First-principles data

FeNiB2 [Amm2], Al_{Ni} defect, 1 in every 6 substituted by PBE → substitution energy 0.89 eV
Ba4Ta2O9 [P63/m], Sr substituting for Ba (site 3 of 3), 1 in 8 by PBE (remark: doubtful: it includes the strain energy of another functional's geometry) → substitution energy -0.62 eV
ordered MgTe0.25Se0.75 [P-43m], Cl_{Se} defect, 1 in every 12 substituted by TPSS (remark: doubtful: it includes the strain energy of another functional's geometry) → substitution energy 1.22 eV
Ca3BN3 [P4/mmm], Si substituting for N (next to 1 B), 1 in 12 by SevenNet-l3i5+D3(BJ) (machine-learned potential) → substitution energy 4.78 eV
RbAu [Pm-3m], Zn substituting for Au, 1 in 16 by r2SCAN (remark: doubtful) → substitution energy 1.05 eV
HfSiC2 [P3m1], Al substituting for Si (site 2 of 2), 1 in 8 by PBEsol (remark: doubtful: it includes the strain energy of another functional's geometry) → substitution energy 1.13 eV
HfSeTe, Br_{Te} defect in a sheet, 1 in every 12 substituted by PBEsol (remark: doubtful) → substitution energy -0.92 eV
AlIn3NSb3 [R3m], Se_{N} defect, +1.2% biaxial strain in the (0001) plane (indexed on the ordered cell), 1 in 4 by r²SCAN+SOC (remark: doubtful: it includes the strain energy of another functional's geometry) → substitution energy -2.33 eV